Computed values

formula & case & functional & remark & segregation energy from the film's middle (negative if favorable) [eV per Zr] \\
\hline
t-HfO2 (101) slab in vacuum (P42/nmc, 6 cation layers) & indexed on a 3.6 × 3.6 × 5.2 Å cell, bare, doped with 1 Zr for Hf per 45 Å² cell, dopants in the outermost cation layer & LDA on r2SCAN+rVV10 geometries & the same calculation in r2SCAN+rVV10 missed its lab check; the doped film is only metastable; the doped film is only metastable with the dopants in the middle & -0.109 \\